First-principles data

## Pd2Pt13Al (space group P4/mmm), two widely spaced dopants
DFT (r2SCAN) results
N(E) within ~0.4 eV of E_F: 1.214 states/eV per atom
E_int of the pair (< 0 for attraction): 0.165 eV

## CoPd5As (space group P4/mmm), neutral Co vacancy, 28-atom cell
EV93 results
N(E) within ~0.4 eV of E_F: 0.685 states/eV per atom
spin polarisation near the Fermi level: -10.75 %
total spin magnetic moment of the cell: 2.964 μB
largest on-site spin moment: 2.269 μB

## CuIrB (space group Fdd2)
DFT (LDA) results
N(E) within ~0.4 eV of E_F: 0.230 states/eV per atom

## TaHf5C2 (space group P3m1), neutral interstitial O (O_i), cell size N_atoms = 32
hybrid DFT (HSE06) results
N(E) within ~0.4 eV of E_F: 0.459 states/eV per atom

## Mo2Nb3HfN6 (space group P3m1)
DFT-PBEsol results
N(E) within ~0.4 eV of E_F: 0.381 states/eV per atom
G_H: 166.0 GPa
Hill Young's modulus E_H: 427.5 GPa
elastic modulus C11: 590.3 GPa
elastic modulus C12: 211.6 GPa
elastic modulus C13: 203.7 GPa

## cubic SnNb3, substitutional Mg impurity at the Sn site (MgSn), site fraction 1/8
DFT (r2SCAN) results
N(E) within ~0.4 eV of E_F: 1.120 states/eV per atom

## rutile IrO2, substitutional Te impurity at the Ir site (TeIr), site fraction 1/16
DFT (LDA) results
N(E) within ~0.4 eV of E_F: 0.462 states/eV per atom

## U2SbN2 (space group I4/mmm), neutral N vacancy defect (VN), cell size N_atoms = 25
DFT-PBEsol results
N(E) within ~0.4 eV of E_F: 1.738 states/eV per atom
spin polarisation near the Fermi level: 83.84 %
total spin magnetic moment of the cell: 17.96 μB
largest on-site spin moment: 1.413 μB

## W3PN2 (space group P-62c)
DFT-PBEsol results
N(E) within ~0.4 eV of E_F: 0.493 states/eV per atom

## YZrSb (space group I4/mmm)
DFT (LDA) results
N(E) within ~0.4 eV of E_F: 0.940 states/eV per atom

## Ga2In3PSb4 (space group Imm2), substitutional As impurity at the Sb site (AsSb) (site 1 of 4), site fraction 1/12
DFT-PBEsol results
N(E) within ~0.4 eV of E_F: 0.066 states/eV per atom

## Al2CuAg (space group P3m1)
vdW-DF3-opt2 results
N(E) within ~0.4 eV of E_F: 0.301 states/eV per atom

## fluorite-type Al2Pt (space group Fm-3m)
hybrid DFT (HSE06) results
N(E) within ~0.4 eV of E_F: 0.338 states/eV per atom

## W15Pd (space group R-3m), dopants close together
DFT-PBEsol results
N(E) within ~0.4 eV of E_F: 0.545 states/eV per atom

## Ga3AlN3P (space group P3m1)
DFT (r2SCAN) results
N(E) within ~0.4 eV of E_F: 0.043 states/eV per atom

## AlCo2W (space group P4/mmm), substitutional Mo impurity at the W site (MoW), site fraction 1/8
hybrid DFT (HSE06) results
N(E) within ~0.4 eV of E_F: 0.229 states/eV per atom

## NbFeGe2 (space group P4/nmm), substitutional vanadium impurity at the Nb site, site fraction 1/8
r²SCAN+rVV10 results
N(E) within ~0.4 eV of E_F: 0.360 states/eV per atom
spin polarisation near the Fermi level: -31.51 %
total spin magnetic moment of the cell: 24.23 μB
largest on-site spin moment: 2.868 μB

## Ca2Pt3Sb (space group R-3m), neutral Sb-on-Ca antisite, 24-atom cell
DFT-PBEsol results
N(E) within ~0.4 eV of E_F: 0.401 states/eV per atom

## RhIrHfSc (space group F-43m), neutral Rh vacancy defect (VRh), cell size N_atoms = 32
r²SCAN+SOC results
N(E) within ~0.4 eV of E_F: 0.527 states/eV per atom

## Ir2Ru4MoW (space group Amm2)
r²SCAN+SOC results
N(E) within ~0.4 eV of E_F: 0.674 states/eV per atom

## TaSn2VSe8 (space group P2/m), substitutional Sb impurity at the Se site (Sb_Se) (next to 1 Sn and 2 Ta), site fraction 1/16
DFT (LDA) results
N(E) within ~0.4 eV of E_F: 0.503 states/eV per atom
spin polarisation near the Fermi level: 36.70 %
total spin magnetic moment of the cell: 2.317 μB
largest on-site spin moment: 1.221 μB

## IrCaP (space group P213), substitutional Co impurity at the Ir site (CoIr), site fraction 1/8
r²SCAN+rVV10 results
N(E) within ~0.4 eV of E_F: 0.250 states/eV per atom

## AlFe3 (space group P4/mmm)
DFT-PBEsol results
N(E) within ~0.4 eV of E_F: 1.027 states/eV per atom
spin polarisation near the Fermi level: -17.29 %
largest on-site spin moment: 2.394 μB
experiment: AlFe3 (ordered bcc, Fm-3m): ordered moment = 2.14 μB (for Fe, Fe site with eight Fe neighbours)

## CuCo3LaC (space group P6/mmm), substitutional P impurity at the C site (PC), site fraction 1/6
hybrid DFT (HSE06) results
N(E) within ~0.4 eV of E_F: 0.362 states/eV per atom

## La8SiSb5 (space group I-4), neutral interstitial N (N_i), cell size N_atoms = 28
DFT-PBEsol results
N(E) within ~0.4 eV of E_F: 0.776 states/eV per atom

## BaPtGa2 (space group R-3m)
hybrid DFT (HSE06) results
N(E) within ~0.4 eV of E_F: 0.610 states/eV per atom

## AuSb2S2 (space group P-1)
BEEF-vdW results
N(E) within ~0.4 eV of E_F: 0.235 states/eV per atom

## Zr3O (space group P6322), substitutional Nb impurity at the Zr site (NbZr), site fraction 1/18
r²SCAN+SOC results
N(E) within ~0.4 eV of E_F: 0.627 states/eV per atom

## Sb3Se4, two-dimensional (2D) nanosheet
DFT (LDA) results
remark: doubtful
N(E) within ~0.4 eV of E_F: 0.368 states/eV per atom

## Cu2MgSr (space group P63/mmc), neutral interstitial C (C_i), cell size N_atoms = 32
DFT (LDA) results
N(E) within ~0.4 eV of E_F: 0.472 states/eV per atom

## Mo3ReS6Te2 (space group Pmm2), neutral Te interstitial, 24-atom cell
GAM results
N(E) within ~0.4 eV of E_F: 0.228 states/eV per atom

## ZnNi2RhSc4 (space group R-3m)
DFT (r2SCAN) results
N(E) within ~0.4 eV of E_F: 0.613 states/eV per atom